DFT results

crystal; symmetry; method; remark; alloy formation enthalpy from the P4/mmm parent compounds ZrHg and PdHg [meV per atom]
ZrPdHg2; No. 123; r2SCAN; doubtful: two programs disagree under PBEsol; 48.89